compound	symmetry	system	theory	density of states within about 0.4 eV of the Fermi level [states/eV per atom]
tetragonal Y4AgZn	P4/mmm	neutral antisite Y on the Zn sublattice (Y_Zn), 24-atom host supercell	DFT (r2SCAN)	1.171
rhombohedral BaAu2In	R-3m	neutral missing Au atom (v_Au), 32-atom host supercell	vdW-DF-cx	0.547
orthorhombic LaYAuSi3	Fmmm	neutral interstitial Si (Si_i), 24-atom host supercell	DFT (LDA)	0.345
rhombohedral HfW2C2	R-3m	P substitutional on C (P_C), 1 of 14 replaced	hybrid DFT (HSE06)	0.336
rhombohedral Al4Hf2ZrC6	R3m	-	BEEF-vdW	0.134
monoclinic Cu2AlTeSe2	Cm	Cl substitutional on Te (Cl_Te), 1 of 6 replaced	DFT (LDA)	0.481
Ti5Nb2Au	I4/mmm	W substituting for Ti (next to 8 Ti), 1 in 20	r2SCAN+SOC	1.319
YScAgCu	P4mm	neutral Y-on-Sc antisite, 32-atom cell	hybrid DFT (HSE06)	0.558